DFT results

We ran r²SCAN on I₅La (I4₁22) and found that its total magnetic moment per atom is 0.00 μB per atom.

When As₄Ba₃Li₄ (Immm) is calculated with HSE06, the total magnetic moment per atom is 0.00 μB per atom.